Simulation summary

DFT (PBE) gives the (0 1 0) facet of monoclinic barium selenite (BaSeO$_{3}$) in P2$_{1}$/m, No. 11 (t$_{film}$ = 8.5 Å) a calculated band gap of 3.61 eV.

PBE+D3 predicts that a sheet of Sb4Se3Te3 in C2/m (1 layer) has an ionization potential of 4.80 eV.